Simulation summary

NbNi₂As₃ (Pnma) / r2SCAN+rVV10 / D_calc 7.98 g cm⁻³ / formation energy ΔE_cp relative to the most competing phases 112 meV/atom / cohesion energy 4.67 eV/atom / total density of states (TDOS) at E_F 0.55 per eV per atom
calcite-type aluminum orthoborate (R-3c) / r2SCAN / D_calc 3.60 g cm⁻³ / cohesion energy 6.62 eV/atom
MgV2Se4 (Pmc21) / r2SCAN+rVV10 / D_calc 5.17 g cm⁻³ / formation energy ΔE_cp relative to the most competing phases 94 meV/atom / cohesion energy 4.26 eV/atom
(NO₂)Zr₆(SO₄)₅F₁₅ (P1), nonmagnetic calculation / r2SCAN / D_calc 2.71 g cm⁻³ / cohesion energy 5.20 eV/atom
GaHfN (Pm) / r2SCAN / D_calc 10.38 g cm⁻³ / formation energy ΔE_cp relative to the most competing phases 61 meV/atom / cohesion energy 5.88 eV/atom / total density of states (TDOS) at E_F 0.18 per eV per atom
Cu₃MgSi₄O₁₂ (P-1) / r2SCAN+U / D_calc 4.01 g cm⁻³ / formation energy ΔE_cp relative to the most competing phases 29 meV/atom
InSbO4 (P21/c) / r2SCAN+rVV10 / D_calc 6.86 g cm⁻³ / cohesion energy 4.60 eV/atom; vs experiment: InSbO4 (monoclinic): density = 6.89 g/cm³
ScTiFeCo₃GaAl (R3m) / r2SCAN / D_calc 6.74 g cm⁻³ / formation energy ΔE_cp relative to the most competing phases 138 meV/atom / cohesion energy 4.64 eV/atom / total density of states (TDOS) at E_F 0.30 per eV per atom
SrIrO₄ (P-1) / r2SCAN / D_calc 6.75 g cm⁻³ / cohesion energy 4.97 eV/atom
Ba₃Sn₃Bi₄ (R-3m) / r2SCAN / D_calc 7.03 g cm⁻³ / formation energy ΔE_cp relative to the most competing phases 130 meV/atom / cohesion energy 3.07 eV/atom / total density of states (TDOS) at E_F 0.40 per eV per atom
Zn₄MoN₄ (P-42₁m) / r2SCAN / D_calc 6.15 g cm⁻³ / formation energy ΔE_cp relative to the most competing phases 49 meV/atom / cohesion energy 3.68 eV/atom / total density of states (TDOS) at E_F 0.05 per eV per atom
Cr₃Sb (Pm-3n) / r2SCAN / D_calc 6.73 g cm⁻³ / formation energy ΔE_cp relative to the most competing phases 225 meV/atom / cohesion energy 3.10 eV/atom / total density of states (TDOS) at E_F 0.26 per eV per atom
VNiSi2 (P21/m) / r2SCAN / D_calc 5.24 g cm⁻³ / formation energy ΔE_cp relative to the most competing phases 240 meV/atom / cohesion energy 4.95 eV/atom / total density of states (TDOS) at E_F 0.30 per eV per atom
Mg₄Si₂O₇(OH)₂·H₂O (Imm2) / r2SCAN+rVV10 / D_calc 2.30 g cm⁻³ / formation energy ΔE_cp relative to the most competing phases 75 meV/atom / cohesion energy 5.19 eV/atom
Ni₃SiO₅ (R-3) / r2SCAN+U / D_calc 4.41 g cm⁻³
BaFeTe3 (C2) / r2SCAN / D_calc 5.71 g cm⁻³ / formation energy ΔE_cp relative to the most competing phases 71 meV/atom / cohesion energy 3.54 eV/atom
CuIn3Si2 (Cmcm) / r2SCAN / D_calc 5.91 g cm⁻³ / formation energy ΔE_cp relative to the most competing phases 60 meV/atom / cohesion energy 3.38 eV/atom / total density of states (TDOS) at E_F 0.26 per eV per atom
Ag₅SbPON (P-1) / r2SCAN+rVV10 / D_calc 7.99 g cm⁻³ / formation energy ΔE_cp relative to the most competing phases 73 meV/atom / cohesion energy 3.68 eV/atom / total density of states (TDOS) at E_F 0.23 per eV per atom
Cu₂VO₅ (Pnma) / r2SCAN / D_calc 4.53 g cm⁻³ / cohesion energy 4.77 eV/atom
alpha-copper pyroarsenate / r2SCAN+U / D_calc 4.69 g cm⁻³ / formation energy ΔE_cp relative to the most competing phases 3 meV/atom; vs experiment: Cu2As2O7 (monoclinic): density = 4.67 g/cm³
Ta15MnC16 (Im-3m) / r2SCAN / D_calc 13.90 g cm⁻³ / formation energy ΔE_cp relative to the most competing phases 26 meV/atom / cohesion energy 8.26 eV/atom / total density of states (TDOS) at E_F 0.35 per eV per atom
MoS3 (P1) / r2SCAN+rVV10 / D_calc 3.76 g cm⁻³ / formation energy ΔE_cp relative to the most competing phases 16 meV/atom / cohesion energy 4.54 eV/atom
Ni2B (P6222) / r2SCAN / D_calc 8.32 g cm⁻³ / formation energy ΔE_cp relative to the most competing phases 27 meV/atom / cohesion energy 5.43 eV/atom / total density of states (TDOS) at E_F 0.65 per eV per atom; vs experiment: Ni2B (I4/mcm): density = 7.9 g/cm³ (298 K)
Cu₄AuPO₄ (P-1) / r2SCAN+rVV10 / D_calc 7.52 g cm⁻³ / formation energy ΔE_cp relative to the most competing phases 42 meV/atom / cohesion energy 4.61 eV/atom
PrPt2 (Fd-3m) / r2SCAN / D_calc 14.96 g cm⁻³ / formation energy ΔE_cp relative to the most competing phases -54 meV/atom / total density of states (TDOS) at E_F 0.26 per eV per atom
Co15Ni2Pd (P-62m) / r2SCAN / D_calc 9.38 g cm⁻³ / formation energy ΔE_cp relative to the most competing phases 45 meV/atom / cohesion energy 4.65 eV/atom / total density of states (TDOS) at E_F 0.83 per eV per atom
Na₄ZnNiO₃ (P4/mmm) / r2SCAN / D_calc 3.24 g cm⁻³ / cohesion energy 3.14 eV/atom / total density of states (TDOS) at E_F 0.47 per eV per atom
TiV₂O₆ (I4/mmm) / r2SCAN+U / D_calc 5.07 g cm⁻³ / formation energy ΔE_cp relative to the most competing phases 303 meV/atom
Fe2BeSi (I4/mmm) / r2SCAN / D_calc 6.24 g cm⁻³ / cohesion energy 4.62 eV/atom / total density of states (TDOS) at E_F 0.546 per eV per atom
BaMg2Sn (Cmcm) / r2SCAN / D_calc 3.90 g cm⁻³ / formation energy ΔE_cp relative to the most competing phases 77 meV/atom / cohesion energy 2.63 eV/atom / total density of states (TDOS) at E_F 0.31 per eV per atom
Zn₂Nb₂Se₅ (P3) / r2SCAN+rVV10 / D_calc 6.10 g cm⁻³ / formation energy ΔE_cp relative to the most competing phases 91 meV/atom / cohesion energy 4.24 eV/atom / total density of states (TDOS) at E_F 0.19 per eV per atom
K₅SiN₃ (P-4m2) / r2SCAN / D_calc 1.09 g cm⁻³ / formation energy ΔE_cp relative to the most competing phases 63 meV/atom / cohesion energy 2.95 eV/atom / total density of states (TDOS) at E_F 0.41 per eV per atom